With HSE06 hybrid DFT, we obtain for trigonal In2Sb4N3P3 [P3m1, No. 156] (constrained to the Ga2Sb4N3P3 lattice) a calculated E_gap of 0.00 eV.
With PET-OMAD-S (machine-learned potential), we obtain for hexagonal Ti4CdSiC2 [P-6m2, No. 187] a ΔH_f of -0.75 eV atom⁻¹.
With DD-r2SCANH, we obtain for monoclinic C10H10O2S2 [C2/c, No. 15] (ε_biax = +1.5% in the (010) plane) a calculated minimum direct energy gap of 6.461 eV.
With rSCAN, we obtain for cubic TaIrCu4 [F-43m, No. 216] an average DOS within approximately ±0.2 eV of the Fermi level of 0.203 states/eV per atom.
Calculations on monoclinic CI3F3Ge [C2/m, No. 12] with r2SCAN+D3(BJ)-ATM yield a ΔH_f of -1.13 eV atom⁻¹.
With MS-PBEl, we obtain for monoclinic TiSn2VSe3S5 [Pm, No. 6] (remark: doubtful: it includes the strain energy of another functional's geometry) a ΔH_f of -0.59 eV atom⁻¹.
Calculations on monoclinic C4Cl6Ge2O4Ru [P21/c, No. 14] (1 GPa) with optB88-vdW yield a calculated minimum direct energy gap of 2.976 eV.
With MACE-MPA-0 (machine-learned potential), we obtain for hexagonal Ni2PbGa2 [P63/mmc, No. 194] (remark: without LO-TO splitting) a top zone-centre optical mode of 185 cm-1.
Calculations on tetragonal ZrSi5C6 [P-4m2, No. 115] with DFT (PBEsol) yield a directional harmonic mean hole mass ⟨1/m_h*⟩⁻¹ of 0.634 m_e.
With DFT (PBEsol), we obtain for cubic Li2CdSi [Fm-3m, No. 225] a D_calc of 4.186 g/cc, a nearest-neighbor distance averaged over all atoms of 2.709 Å, a cell parameter a of 6.257 Å and an average nearest-neighbor distance at the 8-coordinate Si site of 2.709 Å.
Calculations on tetragonal Sc4ZrAg5 [P4/mmm, No. 123] with HSE06 hybrid DFT yield a calculated E_gap of 0.00 eV.
With PET-OMat-S (machine-learned potential), we obtain for Y4Zn3Ga [R-3m] a lowest Γ-point phonon frequency excluding acoustic modes (imaginary reported as negative) of 80.21 cm-1.
With DFT (PBEsol), we obtain for monoclinic Bi2RuFeO6 [Cm, No. 8] a mean atomic volume of 12.6 Å³/atom.
Calculations on monoclinic Cs4IrS4 [C2/m, No. 12] (ε_[100] = +1.5%, uniaxial) with revPBE0 (remark: not the ground state) yield a maximum site-projected spin moment of 1.498 μ_B.
Calculations on monoclinic aluminium tantalate [P21/c, No. 14] with M06-SX yield a calculated E_gap of 5.81 eV.
Calculations on rhombohedral Ge2SeTe [R3m, No. 160] (R3m ordered phase, 55% dissimilar pairs) with rev-vdW-DF2 yield a mean atomic volume of 26.8 Å³/atom.